Calculated properties

When a surface Ga atom (bonded to 4 O, and to S of the adsorbate; 1.9 Å below the adsorbate-free surface's top heavy atom) beside the adsorbed product of the step OH* + H2S → SH* + H2O on OH-covered β-Ga2O3(010) (terminal hydroxyl density 5.8 nm⁻², bridging hydroxyl density 5.8 nm⁻²) (surface concentration Γ = 0.73 nm⁻²) is calculated with r²SCAN on r²SCAN+rVV10 geometries (remark: the product may have lower forms), the Bader charge of Ga (ground state) is 1.80 e and the Bader charge of Ga (with the core hole, counting its charge) is 2.13 e.
When polar orthorhombic (Pca21) HfO2 with In on 6.25% of the cation sites and compensating vacancies on 1.56% of the O sites ((111) film at -2% biaxial strain, one quasi-random Hf30In2O63 cell, uniform polarization reversal through the tetragonal structure) is calculated with GGA-PBEsol (remark: the same calculation in r2SCAN+rVV10 missed its lab check; the tetragonal structure is distorted; real films switch at far lower fields), the intrinsic coercive field from the path's steepest slope (forward) is 13.0 MV/cm and the intrinsic coercive field from the path's steepest slope (backward) is 10.1 MV/cm.
We ran HSE06 ΔSCF on r²SCAN+rVV10 geometries on a C atom (in C2H6Al; bonded to 3 H and Al; one of 2 alike) of the adsorbed product of the step O-H* + AlMe3 → O-AlMe2* + CH4 on α-SiO2(0001) (quartz) with 9.7 geminal Si–OH groups per nm² (surface concentration Γ = 0.70 nm⁻²) (remark: its lab check passed, but had no case like this; the product may have lower forms) and found that its core-level C 1s binding energy (from the vacuum level of the adsorbate-free surface, calibrated to one measured line) is 288.64 eV.
We ran HSE on H_i in a-In-Si-Zn-O (In:Si:Zn = 3:1:2) (mean over 8 sites with 1 In + 1 Zn around the site, Fermi level at the conduction band minimum, against ½H2) (remark: a learned potential made the glass; not checked against measurements) and found that its formation energy (charge -1, counting only the hydride at -1) is 0.97 eV.
We ran r²SCAN with a full core hole on an O atom (neighbours Ga at 1.83 Å (which has 4 O), Zn at 1.98 Å (4 O), Zn at 2.04 Å (5 O), In at 2.63 Å (6 O)) in a-InGaZnO4 (cooling rate 3 K/ps) (quenched sample no. 8, free of defects, convolved with a 1 eV broadening function, energies calibrated on the observed peak of ZnO) (remark: such values missed their lab check; a learned potential made the glass) and found that its onset of the O K-edge absorption (where the cross-section reaches 0.25 Mb) is 532.07 eV, its centroid of the O K-edge absorption (over 528 to 548 eV) is 538.52 eV, its peak energy of the O K-edge absorption (1st of 2 peaks) is 534.6 eV and its peak energy of the O K-edge absorption (2nd of 2 peaks) is 538.1 eV.
We ran r²SCAN ΔSCF on HSE06 geometries on a Ge atom (bonded to 1 O at 1.79 Å and 3 Ge at 2.47 to 2.51 Å; 1.5 Å from the defect's centre; 0.9 Å into the amorphous GeO2 from the interface) at an O vacancy (charge 0; 1.5 Å into the amorphous GeO2 from the interface) in a stack of GeO2/Ge(001) (remark: atoms' shifts narrowly missed their lab check; one small model of the interface) and found that its core-level Ge 2p binding-energy shift (relative to the same atom without the defect) is -0.16 eV.
We ran DD-PBE0 on HSE06 geometries on a substitutional F impurity at the O site next to a substitutional Sc impurity at the Hf site in hafnium zirconate (Pc) (polar orthorhombic phase, Hf and Zr in alternate (001) planes, charge +1, spin 1/2, on the O site with 2 Hf and 1 Zr at a mean 2.11 Å, about C1 symmetry, nucleus: Zr with 7 O at 2.09 to 2.24 Å, 2.16 Å from the atom with the most spin) (remark: a lower, rearranged state exists; the isotropic part lacks core polarization) and found that its axial ⁹¹Zr hyperfine coupling b (A∥ = a + 2b) is 0.50 MHz.
When near-interfacial O_i defect in an a-Al2O3/a-InGa3Zn2O8 stack (in a-Al2O3 0.2 Å from interface 1, nearest neighbours 1 Ga + 1 O when q = +1, 2 Ga + 1 Zn when q = -2) is calculated with r²SCAN (remark: one site in one model; its depth differs with its charge; the same calculation in HSE06 missed its lab check), the effective correlation energy U (charge 0) is 0.66 eV and the effective correlation energy U (charge -1) is -0.36 eV.
When the gas-phase ion-pair formation e⁻ + Hf(NMe2)3(SMe) → Hf(NMe2)2(SMe)⁺ + NMe2⁻ + e⁻ is calculated with PBE0-D3(BJ)//ωB97X-D3(BJ) (remark: not checked against measurements), the thermochemical threshold energy at 0 K is 9.21 eV.
We ran r²SCAN + T-matrix on a substitutional W impurity at the C site in 4H-carborundum (4H polytype, C(h) site, neutral, W relaxed off-site into an interstitial-vacancy-like configuration) (remark: not checked against measurements) and found that its lowest resonant phonon-scattering frequency (sharp or broad, from the scattering phase shifts) is 3.8 THz.
We ran r²SCAN-D4//ωB97X-D3(BJ) on the gas-phase dissociation PdF(hfac) → Pd(hfac) + F (hfac: hexafluoroacetylacetonato) (remark: not checked against measurements) and found that its bond dissociation energy at 0 K is 3.53 eV.
When the gas-phase silylation Cu(dmap)2 + SiH2Cl2 → Cu(SiHCl2)(dmap) + Hdmap (Hdmap: 1-dimethylamino-2-propanol, dmap: 1-dimethylamino-2-propoxide) is calculated with r²SCAN-D4//ωB97X-D3(BJ) (remark: not checked against measurements), the transition-state enthalpy at 298 K (relative to the separated reactants, doublet path, step 2 of 2) is 52.6 kJ/mol.
When a silicon dangling bond back-bonded to three silicon atoms near the interface of HfO2 with Si(001) (0.6 Å into the Si from interface 1, the upper (001) face of Si against HfO2, total charge 0, reaction: Si-H + HF → Si-F + H2) is calculated with r²SCAN + harmonic transition-state theory (remark: one path at one site in one model; only H's modes are counted, with one too many at the saddle; no tunnelling; not checked against measurements), the kinetic isotope effect on the forward rate, hydrogen over deuterium (at 125 °C) is 1.5, the kinetic isotope effect on the forward rate, hydrogen over deuterium (at 400 °C) is 1.2, the kinetic isotope effect on the reverse rate, hydrogen over deuterium (at 125 °C) is 1.1 and the kinetic isotope effect on the reverse rate, hydrogen over deuterium (at 400 °C) is 1.1.
We ran binary-encounter-Bethe (BEB) theory on G0W0 levels//ωB97X-D3(BJ) on gaseous TiCl3I (name: trichloroiodotitanium) (remark: not checked against measurements) and found that its total electron-impact ionization cross section at 12 eV is 0.590 Å², its total electron-impact ionization cross section at 15 eV is 3.34 Å², its total electron-impact ionization cross section at 20 eV is 8.10 Å², its total electron-impact ionization cross section at 30 eV is 13.9 Å², its total electron-impact ionization cross section at 50 eV is 18.0 Å² and its total electron-impact ionization cross section at 70 eV is 18.5 Å².
When a substitutional Ca impurity at the Hf site next to H in an interstitial position in monoclinic hafnium dioxide (P21/c) (spin state with total moment 0 μB for defect charge +1 and 1 μB for defect charge 0, metastable form of the defect at charge 0) is calculated with HSE (remark: one charge is never the lowest (negative U); the carrier changes its orbital on the way; one vibration describes it poorly; the host also self-traps holes; such barriers missed their lab check, and real ones can be far lower), the classical capture barrier from the configuration-coordinate curves (hole capture at charge 0) is 0.82 eV.
When Ni on Ge's site in rutile GeO2 (P42/mnm) (charge -2, spin 1, about D2h symmetry) is calculated with r²SCAN on HSE06 geometries, the net spin on all the Ge atoms is 0.02 electrons, the net spin on all the Ni atoms is 1.68 electrons and the net spin on all the O atoms is 0.30 electrons.
When the F_O defect in a-In-Ga-Zn-O with a cation ratio of In:Ga:Zn = 1:3:6 (O site, originally CN = 4 with r(O–Zn) = 1.97, 1.97, 1.98, 2.07 Å) is calculated with r²SCAN (remark: a learned potential made the glass; not checked against measurements; one site in one model), the Fermi level, counted upwards from the conduction band minimum, at which the ion takes two electrons and parts into a neutral O vacancy and a distant ion (charge +1) is 0.69 eV.
When a substitutional C impurity at the Si site next to a substitutional C impurity at the Si site in beta-trisilicon tetranitride (spin state with total moment 0 μB for defect charge -2 and 1 μB for defect charge -3, metastable form of the defect at charge -2) is calculated with r²SCAN (remark: it has rearranged away from the named sites; one charge is never the lowest (negative U); this method missed its lab check), the transition level above valence band (-2/-3) is 2.57 eV and the transition level below conduction band (-2/-3) is 2.41 eV.
We ran ωB97M-V//PBE0-D3(BJ) on the gas-phase reaction Y(OMe)3 + H2O → Y(OH)(OMe)2 + MeOH (remark: not checked against measurements; the saddle lies below the separated products; the reactants first form a complex; the barrier from the reactants' complex may be much higher) and found that its Gibbs energy of activation at 298 K and 1 bar (one step, from separated reactants) is -34 kJ/mol, its Gibbs energy of activation at 500 K and 1 bar (one step, from separated reactants) is -4 kJ/mol and its Gibbs energy of activation at 700 K and 1 bar (one step, from separated reactants) is 25 kJ/mol.
We ran PBEsol with a finer k-mesh on r²SCAN+rVV10 geometries on a shorted metal-ferroelectric-metal structure of Pca2_1 ZrO2(001) with Ti-terminated TiN(111) as top and bottom electrodes (8 cation planes thick, rock-salt TiN strained to fit the film, abrupt single-domain model, polarization counted from cubic fluorite, with 1/2 N added for each outermost cation at its top interface) (remark: not checked against measurements) and found that its energy difference between the polarities (polarized up minus down) is -0.25 J/m².
We ran ωB97M-V//r²SCAN+rVV10 on adsorbed Si2H6 on clean GaN(10-10) (molecular adsorption, coverage 1.01 nm⁻²) (remark: not checked against measurements; at best metastable, as a reacted form is lower in r2SCAN+rVV10) and found that its adsorption energy (negative if bound) is -0.79 eV.
We ran LAK on r²SCAN geometries on an O atom (bonded to 2 Ga and 1 Zn; 3.43 Å from the defect) at an O vacancy (charge +2; the missing O was bonded to 3 Ga; nearest metals Ga at 2.3 Å, Ga at 2.3 Å, Ga at 2.9 Å, Ga at 3.0 Å and Zn at 3.3 Å) in amorphous Ga-Zn oxide (Ga:Zn = 5:1) (remark: such values missed their lab check; a learned potential made the glass; includes a lasting rearrangement of the glass) and found that its quadrupole coupling C_Q of ¹⁷O is 5.74 MHz.
When V_O with added Se near the a-Al2O3/a-InGaZnO4 interface (depth in a-InGaZnO4 = 0.2 Å, relative to interface 1) is calculated with HSE (remark: one site in one model; a metastable level; the glass itself may hold the carrier; the passivant doesn't stay bonded at the defect; includes a wider rearrangement of the stack; its depth differs with its charge; this method missed its lab check), the transition level above valence band of amorphous InGaZnO4 (+5/+4) is 0.95 eV.
When the reaction CH3CH2OH* + O* → CH3CH2O* + OH* on Ru(0001) precovered with 9.8 O per nm² (lateral cell area: 1.02 nm²) is calculated with harmonic transition-state theory on RPBE//rev-vdW-DF2 (remark: a lower minimum lies just before the saddle), the log10 of the forward rate constant in s⁻¹ (200 °C, per site at unit coverages) is 8.9, the log10 of the forward rate constant in s⁻¹ (300 °C, per site at unit coverages) is 9.5 and the log10 of the forward rate constant in s⁻¹ (400 °C, per site at unit coverages) is 10.0.